Computed values

* Fe₃B₂ (P4/mbm): DFT (r2SCAN) largest atom-resolved magnetic moment 2.67 Bohr magnetons, saturation magnetisation μ_0M_s 1.90 T, unsigned degree of spin polarisation at EF 32 %, energy by which FM order is favored over the best competing order 125 meV per magnetic atom
* cadmoselite (CdSe): r2SCAN+rVV10 rigidity modulus 14 GPa, elastic modulus (E) 38.6 GPa; vs experiment: shear modulus = 15.3 GPa, Young's modulus = 42 GPa
* BaSi4O9 (P-6c2): DFT (r2SCAN) mean atomic volume 12 Å³ per atom
* Heusler ScAu₂In: DFT (r2SCAN) total magnetic moment per atom 0.0 Bohr magnetons per atom
* Fe₈Co₂Ga (C2/m): DFT (r2SCAN) total magnetic moment per atom 2.3 Bohr magnetons per atom
* Ba₃In₂O₅F₂ (I4/mmm): DFT (r2SCAN) mean atomic volume 17 Å³ per atom
* Cu₂ZnSiTe₂Se₂ (C2): DFT (r2SCAN) ion-clamped dielectric constant (r²SCAN) 9.72
* MnPd₅ (Cmmm): DFT (r2SCAN) (remark: the magnetic order is undecided) largest atom-resolved magnetic moment 4.18 Bohr magnetons, saturation magnetisation μ_0M_s 0.72 T, unsigned degree of spin polarisation at EF 27 %, energy by which FM order is favored over the best competing order 3 meV per magnetic atom
* CdNi2TeO6 (R3): r2SCAN+U bulk elastic modulus 163 GPa
* Ca₄SeS₃ (Pm3̄m): hybrid DFT (HSE06) calculated E_gap 3.3 eV
* Cu₂NiSiO₅ (C2/m): DFT (r2SCAN) total magnetic moment per atom 0.0 Bohr magnetons per atom
* HfTe (P6̄m2): DFT (r2SCAN) ΔHf -0.8 eV per atom
* RbInTe (Cmcm): hybrid DFT (HSE06) calculated minimum direct energy gap 0.14 eV, calculated Eg (with SOC) 0.11 eV
* K3Cu3P2 (R-3m): r2SCAN+rVV10 bulk elastic modulus 33 GPa
* FeSbO3 (Pnma): r2SCAN+U mass density 6.36 g/cm³, energy relative to competing phases 184 meV per atom
* SrZrSe3 (Pnma), compare: mixture: DFT (PBEsol) PBEsol equilibrium volume 24.91 Å³ per atom, E_f (PBEsol) -1.633 eV per atom
* Zr₃Cu₄Ge₄ (Immm): DFT (r2SCAN) total magnetic moment per atom 0.0 Bohr magnetons per atom
* Fe4Ni15Si (P4/mmm): DFT (r2SCAN) rigidity modulus 107 GPa, elastic modulus (E) 275 GPa
* Sr3Ga3N5 (P-1): DFT (r2SCAN) ΔHf -0.8 eV per atom
* NaCuO₂ (C2/m), permittivity: HSE06: an optimally tuned hybrid (PBE-based, from HSE06's permittivity) short-range HFX fraction αSR (tuned) 19.4 %, mean-square spread of the Wannier orbital chosen for optimal tuning 0.88 Å²
* Ti₃NbAu₂C₂ (P3m1): the RPA on formation and cohesion (on r2SCAN's orbitals) E_coh (RPA) 5.80 eV per atom
* NaTa3N5 (Cmcm), (001) surface: DFT (r2SCAN) surface formation energy 1.3 J/m^2
* Bi₂MoO₆ (Cmce): DFT (r2SCAN) mass density 8.41 g/cm³, energy relative to competing phases 59 meV per atom, atomisation energy per atom 4.71 eV per atom; vs experiment: Bi2MoO6 (γ, Pca21): density = 8.26 g/cm³ (observed density)
* LaNbSi (P4/nmm): DFT (r2SCAN) rigidity modulus 22 GPa, elastic modulus (E) 59 GPa